Computed values

crystal & system & functional & remark & core-level Y 3d5/2 binding-energy shift (relative to the substrate's own line) [eV] \\
\hline
fluorinated bixbyite Y2O3(111), with 9.3 F per nm² & surface Y atom (bonded to 3 O and 4 F; 1.2 Å below the surface's top heavy atom; one of 5 alike) & PBEsol ΔSCF on r2SCAN+rVV10 geometries & its lab check passed, but had no case like this; one of several forms of this termination; less sure for a transition metal in a compound & 1.44 \\